Relaxed structures from a DFT study of the aqueous cleavage of the Y-O bond of Y(OH)2(H2O)-OSi(OH)3 (a cluster model of a silicate of Y) by HF; 3 further explicit waters

They can include metastable forms and fragments. Learned potentials proposed many of the starting structures.

The reactants' complex (1 F, 14 H, 10 O, 1 Si and 1 Y atoms, singlet), relaxed in B3LYP-D4 in a continuum of water:
27
pbc="F F F"
O -1.938 -2.316 0.448
Si -2.307 -0.831 -0.133
O -3.911 -0.695 0.261
O -2.195 -0.821 -1.806
O -1.384 0.353 0.388
Y 0.619 1.063 0.867
O 0.816 2.073 -1.283
O 0.26 2.818 1.97
O 3.007 1.33 1.179
F 0.542 -2.695 1.023
O 1.526 -0.775 -0.439
O 0.223 -0.079 -2.789
O 0.676 -0.646 2.516
H -0.976 -2.496 0.662
H -4.376 0.086 -0.072
H -2.685 -1.503 -2.289
H 0.581 1.407 -1.982
H 0.197 3.646 2.455
H 3.357 1.823 1.938
H 3.609 0.58 1.05
H 0.282 2.862 -1.461
H 1.157 -0.74 -1.348
H 1.192 -1.612 -0.013
H -0.695 -0.371 -2.557
H 0.341 -0.248 -3.736
H 0.645 -1.536 2.037
H 1.438 -0.679 3.115

An intermediate (1 F, 14 H, 10 O, 1 Si and 1 Y atoms, singlet), relaxed in B3LYP-D4 in a continuum of water:
27
pbc="F F F"
O -0.965 0.455 -3.904
Si -0.205 0.475 -2.433
O 0.248 2.037 -2.184
O 1.14 -0.48 -2.686
O -1.034 -0.151 -1.232
Y -1.309 -0.489 0.906
O -1.071 -1.08 3.266
O -1.709 1.638 1.355
O 1.035 0.075 1.288
F -3.225 -1.387 0.998
O -0.234 -2.646 0.57
O 2.098 -1.745 -0.486
O 0.51 2.645 0.444
H -1.706 1.066 -4.026
H 0.373 2.318 -1.242
H 1.773 -0.195 -3.362
H -0.331 -0.693 3.761
H -1.993 1.952 2.224
H 1.141 1.011 1.006
H 1.606 -0.47 0.7
H -1.842 -1.007 3.851
H -0.122 -3.233 1.334
H 0.671 -2.502 0.197
H 2.957 -2.174 -0.612
H 1.851 -1.336 -1.354
H 0.73 3.529 0.77
H -0.387 2.388 0.849
